- Na1 S2 Sm1 (R-3m): G0W0@HSE06 (remark: 4f levels left out) least direct gap by G0W0 from HSE06 4.89 eV, excess of the least direct gap over the band gap by G0W0 from HSE06 0.80 eV
- Cd2 Na6 O8 (R3m): G0W0@HSE06 least direct gap by G0W0 from HSE06 2.89 eV, excess of the least direct gap over the band gap by G0W0 from HSE06 0.04 eV
- F15 N1 O21 S5 Zr6 (P1), start: HSE06: G0W0@HSE06 least direct gap by G0W0 from HSE06 5.79 eV, excess of the least direct gap over the band gap by G0W0 from HSE06 0.00 eV
- F1 Rb3 S2 (P63/m): G0W0@HSE06 least direct gap by G0W0 from HSE06 4.91 eV, excess of the least direct gap over the band gap by G0W0 from HSE06 0.34 eV
- F2 Na2 O1 Zn1 (Cmc21): G0W0@HSE06 least direct gap by G0W0 from HSE06 6.46 eV, excess of the least direct gap over the band gap by G0W0 from HSE06 0.04 eV
- CuAu-I In0.5Al0.5As: G0W0@HSE06 least direct gap by G0W0 from HSE06 1.86 eV, excess of the least direct gap over the band gap by G0W0 from HSE06 0.00 eV
- boron sulfide (Cc), start: HSE06: G0W0@HSE06 least direct gap by G0W0 from HSE06 5.24 eV, excess of the least direct gap over the band gap by G0W0 from HSE06 0.00 eV
- Cd1 Na4 O3 (Imm2): G0W0@HSE06 least direct gap by G0W0 from HSE06 3.90 eV, excess of the least direct gap over the band gap by G0W0 from HSE06 0.00 eV
- Cd4 Na3 S8 V1 (P-4), start: HSE06: G0W0@HSE06 least direct gap by G0W0 from HSE06 2.42 eV, excess of the least direct gap over the band gap by G0W0 from HSE06 0.00 eV
- Cd5 F4 H6 O8 Pb1 (P1): G0W0@HSE06 least direct gap by G0W0 from HSE06 3.53 eV, excess of the least direct gap over the band gap by G0W0 from HSE06 0.10 eV
- Ag2 Br4 Hg1 Zn1 (I-42m): G0W0@HSE06 least direct gap by G0W0 from HSE06 4.22 eV, excess of the least direct gap over the band gap by G0W0 from HSE06 1.19 eV